{"compound": "Si", "space_group": "Fd-3m", "system": "interstitial V at the Frank partial of interstitial type, Burgers vector 1/3⟨111⟩, line along ⟨110⟩, fault plane (111), core structure: 5/7 ring, with every atom fourfold, one defect per 15.4 Å of line", "method": "HSE06 on r2SCAN geometries", "remark": "the same calculation in r2SCAN missed its lab check", "binding energy to the dislocation (positive = attractive) at a Fermi level 0.19 eV above the VBM [eV]": 0.29, "binding energy to the dislocation (positive = attractive) at a Fermi level 0.8 eV above the VBM [eV]": 0.72}
{"compound": "polar orthorhombic (Pca21) ZrO2 with N on 3.12% of the anion sites and compensating vacancies on 1.56% of the O sites", "system": "epitaxially matched to polar-phase (001) at 0% in-plane biaxial strain, oriented to minimize its own energy, Zr32O61N2 cell", "method": "r2SCAN+rVV10", "mean Bader net atomic charge on zirconium [e]": 2.67, "mean Bader net atomic charge on oxygen [e]": -1.35, "mean Bader net atomic charge on nitrogen [e]": -1.69}
{"compound": "gas-phase reaction Rh(hfac)(CO)2 + CH3OH → RhH(CH3O)(hfac)(CO)2", "system": "hfac: hexafluoroacetylacetonate", "method": "transition-state theory with Eckart tunneling on r2SCAN-D4//ωB97X-D3(BJ)", "remark": "the same calculation in ωB97M-V missed its lab check on rates; may be far slower at low pressure", "base-10 logarithm of the limiting high-pressure rate constant k∞ in cm³ molecule⁻¹ s⁻¹ at 100 °C": -34.0, "base-10 logarithm of the limiting high-pressure rate constant k∞ in cm³ molecule⁻¹ s⁻¹ at 200 °C": -29.9, "base-10 logarithm of the limiting high-pressure rate constant k∞ in cm³ molecule⁻¹ s⁻¹ at 300 °C": -27.2, "base-10 logarithm of the limiting high-pressure rate constant k∞ in cm³ molecule⁻¹ s⁻¹ at 400 °C": -25.2}
{"compound": "amorphous SiO2 with 4.1 OH per nm²", "system": "band of the O-H stretch of OH bonded to Hf (one mode per cell) at the reacting site after the step (O)2Hf(NEtMe)2* + H2O → (O)2Hf(NEtMe)(OH)* + HNEtMe (earlier: Hf(NEtMe)4 binds at O-H and loses NEtMe as HNEtMe, then the grafted group loses NEtMe as HNEtMe to another O-H), 1.5 nm² cell", "method": "r2SCAN+rVV10", "remark": "such values missed their lab check in r2SCAN+rVV10; one small patch, and a learned potential made the glass; the product may have lower forms", "harmonic frequency [cm⁻¹]": 3909, "Morse-corrected vibrational frequency [cm⁻¹]": 3723, "harmonic frequency of the deuterated isotopologue (D replacing H) [cm⁻¹]": 2850}
{"compound": "otherwise H-passivated Ge(110) surface", "system": "reaction GeCl3* + H* → GeCl2* + HCl(g) (elimination from an adsorbed fragment; the group's Cl leaves with the other site's H) at two bonded surface atoms (Ge-GeCl3 and Ge-H), 1.36 nm² simulation cell", "method": "rev-vdW-DF2//r2SCAN+rVV10", "remark": "not checked against measurements", "forward activation energy [eV]": 1.46, "reverse barrier from the adsorbed products [eV]": 0.03, "overall reaction barrier, maximum energy rise from any state to a subsequent state, including product desorption [eV]": 1.63}
{"compound": "the aqueous cleavage of the Si-Si bond of Si(SiH3)F2-SiH3 (a cluster model of silicon) by OH⁻", "system": "1 further explicit water, etchant at 1 mol/L, associative path", "method": "ωB97M-V/SMD//B3LYP-D4", "remark": "this method missed its lab check; the change with temperature is unreliable; with so few waters the barrier may be far off", "Gibbs free energy barrier at 80 °C (largest rise from the reactants or any preceding minimum) [kJ/mol]": 38.7, "log₁₀(k_TST/s⁻¹) per bond (80 °C, [etchant] = 1 M)": 7.1}
{"compound": "(110) NiF2", "system": "reaction NiI* + F* + SiI4(g) → NiI2* + SiFI3(g) at a top Ni atom (originally bonded to 5 F), in-plane supercell area: 1.20 nm2", "method": "rev-vdW-DF2//r2SCAN+rVV10", "remark": "not checked against measurements; its electronic state is in doubt", "ΔE of ligand uptake [eV]": -0.15}
{"compound": "the gas-phase ion-pair formation e⁻ + SbCl2(NEtMe) → SbCl2⁻ + NEtMe⁺ (rearranged) + e⁻", "method": "CCSD(T)//ωB97X-D3(BJ)", "remark": "not checked against measurements; a ground state's spin is unsure", "thermochemical threshold at 0 K [eV]": 5.80}
{"compound": "amorphous indium gallium oxide with an atomic In:Ga ratio of 1:1", "system": "H atom (neighbours In at 1.81 Å (which has 5 O); nearest O at 2.48 and 2.50 Å) at an O vacancy holding one H (charge -1; as H on metal; the missing O was bonded to 2 In and 1 Ga; nearest metals Ga at 1.5 Å, In at 1.8 Å, In at 2.3 Å, Ga at 3.0 Å and Ga at 3.3 Å)", "method": "HSE06 on r2SCAN geometries", "remark": "such values missed their lab check, which had only other elements; a learned potential made the glass; it may ionize in a larger cell; metals trap two of the electrons, and in HSE06 such forms are almost never as stable as charge +1", "²H C_Q [MHz]": 0.044, "EFG tensor asymmetry": 0.34}
{"compound": "InGaZnO4", "system": "recoil event initiated on the oxygen sublattice, layered, Ga/Zn ordered, cell edges b < a < c, bound to 1 Ga and 3 In, 182 atoms in the cell, 0 K, PKA direction some 3° off [-100] (28° from the nearest bond direction), aimed 1.1 Å wide of the In atom 2.0 Å ahead, one 22.6 eV recoil trajectory", "method": "PBEsol on r2SCAN geometries", "remark": "not checked against measurements; may depend on the k-points and the cell's size", "stored energy of the relaxed damage [eV]": 4.49}
{"compound": "HfSiO4", "space_group": "I4_1/amd", "system": "substitutional boron on the silicon site adjacent to a silicon-on-hafnium antisite, charge -2, spin 1/2, about Cs symmetry, nucleus: O with 1 Si at 1.63 Å and 2 Hf at 2.08 to 2.34 Å, 4.71 Å from the atom with the most spin", "method": "PBEsol on HSE06 geometries", "¹⁷O isotropic hyperfine coupling constant [MHz]": -10.6, "anisotropic ¹⁷O hyperfine coupling constant b (A∥ = a + 2b) [MHz]": -1.18, "¹⁷O NQCC [MHz]": -2.61, "∫(ρ↑ − ρ↓) dV over the atom's Voronoi cell [electrons]": 0.008}
{"compound": "tetragonal P42/nmc ZrO2 co-doped with Al on 3.12% of cation sites and H on 1.56% of anion sites", "system": "stress-free, Zr31AlO63H SQS supercell, one configuration", "method": "r2SCAN+rVV10", "remark": "not checked against measurements", "B_VRH [GPa]": 188, "polycrystalline shear modulus in the Hill approximation [GPa]": 70}